Computed values

DFT (PBEsol) predicts that K2CaCdSb2 (space group P-4m2) (remark: doubtful) has an ε(0) of 13.7.

DFT (r2SCAN) predicts that MgZn₄S₃Te₂ (space group Imm2, #44) (ε = +2% along [100], all other strain components zero) has an ε(0) of 9.6.

DFT (PBEsol) gives Al3BAs4 (space group Pmm2) (remark: doubtful) an ε(0) of 12.3.

DFT (PBEsol) gives AgZnAsO₄ (space group I-4, #82) (biaxial ε_∥ = -0.75%, (001) plane) an ε(0) of 8.4.

DFT (PBEsol) gives BaLuF₅ (barium lutetium fluoride) (space group P4/mmm, #123) an ε(0) of 13.5.

DFT (PBEsol) predicts that ZnTa₂O₆ (zinc tantalum oxide) (space group Imm2, #44) has an ε(0) of 74.2. Measurements on ZnTa2O6 (Pbcn) find a static permittivity of 37.6 (ceramic, microwave frequency).

DFT (PBEsol) gives MgCd₃S₄ (magnesium cadmium sulfide) (space group Pmm2, #25) an ε(0) of 8.8.

DFT (PBEsol) predicts that MgZn₂S₂Se (space group Imm2, #44) has an ε(0) of 8.6.

DFT (r2SCAN) gives spinel CdIn₂O₄ (biaxial ε_∥ = +1%, (110) plane) an ε(0) of 10.6.

DFT (r2SCAN) gives PbTiO₃ (lead titanium oxide) (space group P2₁/m, #11) an ε(0) of 25.7. In experiments on PbTiO3 (phase not stated), the static permittivity is 200 (approximate, ceramic with PbTiO3 main phase).

PBEsol+D3(BJ) gives zinc-blende BeSe (space group F-43m) (at 10 GPa) an ε(0) of 7.3.

DFT-LDA predicts that Y₂VAsO₈ (space group I-4m2, #119) has an ε(0) of 10.1.